Simulation summary

Formula & Space group & Case & Functional & Remark & Result \\
\hline
ZrSi2 & Cmcm & Co on Si's site, the 4c Si site whose nearest neighbor is Si at 2.60 Å & PBEsol & not checked against measurements; it's magnetic in only some functionals & ΔE$_{f}$ relative to the most stable Co site (Zr-rich limit set by E$_{f}$ = 0 for a native defect) 0.00 eV; ΔE$_{f}$ relative to the most stable Co site (Si-rich limit set by E$_{f}$ = 0 for a native defect) 2.10 eV; defect formation energy relative to the lowest-energy Co site, with chemical potentials halfway between their extremes 0.00 eV \\
polar orthorhombic (Pca21) Hf0.5Zr0.5O2 with Ga on 6.25% of the cation sites and Ta on 6.25% of the cation sites & - & stress-free, one quasi-random Hf14Zr14Ga2Ta2O64 cell, single domain, axis 1 the long one and 3 along the polarization as counted from fluorite & r²SCAN+rVV10 & not checked against measurements & elastic stiffness C$_{11}$ 342 GPa; elastic stiffness C$_{22}$ 387 GPa; elastic stiffness C$_{33}$ 389 GPa; elastic stiffness C$_{23}$ 128 GPa; elastic stiffness C$_{13}$ 98 GPa; elastic stiffness C$_{12}$ 128 GPa \\
Sn-doped tetragonal HfO$_{2}$ (P42/nmc) with 18.8% of the cation sites substituted & - & stress-free, one quasi-random Hf26Sn6O64 cell & r²SCAN+rVV10 & the tetragonal cell is distorted, and is tetragonal only on average & mean Bader charge on Sn atoms 2.59 e; mean Bader charge on Hf atoms 2.73 e; mean Bader charge on O atoms -1.35 e \\
H-precovered 4H-SiC(000$\bar{1}$) surface with bilayer steps, bare only where the reaction needs open sites & - & reaction N2(g) → N2* (addition to dangling bonds; one N atom bonds to each site) at an atom of a step's edge and a top atom bonded to it (bare Si and bare C), 2.62 nm² cell & r²SCAN+rVV10 & - & net Bader charge of the reacting C atom at the saddle point -2.23 e; net Bader charge of the reacting Si atom at the saddle point 2.90 e \\
wurtzite GaN & P6$_{3}$mc & Zn at the Ga position (Zn$_{Ga}$), in its lowest form at each charge & r2SCAN & not checked against measurements & algebraically smallest eigenvalue of P$_{ij}$, the elastic dipole tensor, in the 0 charge state (positive if the crystal expands) -2.3 eV; intermediate eigenvalue of the elastic dipole tensor in charge state 0 (positive for lattice expansion) 3.2 eV; largest principal value of the elastic dipole tensor in charge state 0 (positive for lattice expansion) 3.6 eV \\
wurtzite ZnO with 50% Mg on the cation sublattice & - & (0001) film at +2% biaxial strain, one quasi-random Zn24Mg24O48 cell & HSE06 on r²SCAN+rVV10 geometries & this method missed its lab check & calculated E$_{gap}$ (counting any defect levels) 3.63 eV \\
ZnGaInO$_{4}$ & P2/m & interstitial N atom (N$_{i}$), Ga and Zn ordered in rows, charge 0, C1 but nearly Cs symmetry, local vibrational mode: the 2nd highest of 2, an asymmetric Ga-N-In stretch & r2SCAN & its lab check passed, but had no case like this & harmonic wavenumber 746 cm⁻¹; harmonic vibrational frequency with the defect's ¹⁴N replaced by ¹⁵N 725 cm⁻¹ \\
Si-I & - & substitutional Mn dopant (Mn$_{Si}$), charge -1, spin 2, about Cs symmetry, nucleus: Si with 4 Si at 2.33 to 2.36 Å, 3.87 Å from the atom with the most spin, mean of 2 alike & DD-PBE0 on HSE06 geometries & may be spin-contaminated; the isotropic part lacks core polarization & ²⁹Si isotropic hyperfine coupling constant -4.77 MHz; b(²⁹Si) (A∥ = a + 2b) -0.38 MHz \\